Simulation summary

compound  case  functional  remark  reactive chemisorption energy, gas-phase reference (negative = exothermic) [eV]
ClF₃(ads) on clean Ru(0001)  coverage 0.99 per nm², reacted: split into Cl (on Ru) and 3 × F (on Ru), 3 Cl-F bonds opened  vdW-DF2  the same calculation in r2SCAN+rVV10 missed its lab check  -9.45
CF₂ adsorbed on Si(100)-(2×1) with one OH and one H per dimer, all OH on the same side of the row  coverage 0.85 per nm², reacted: CHF2 (with H from the surface, on O)  RPBE-D3//r²SCAN+rVV10  not checked against measurements; other products may be lower  -2.46